DFT results

tau4-Al3FeSi2 in #60, S_i defect by r2SCAN => E_bind (single S interstitial) -0.59 eV, lattice volume expansion due to a single sulfur interstitial 20.1 Å³, M_tot(host cell + one S atom) − M_tot(host cell) 0.00 Bohr magnetons
PdNiSi2 in #11, S_i defect by r2SCAN (remark: with the framework broken) => E_bind (single S interstitial) -1.94 eV